Task: estimate the ωB97X-D3(BJ) result for gaseous SiH2ClI⁺ (doublet, cation of: chloroiodosilane).
Answer: H-Si-I bond angle 106 deg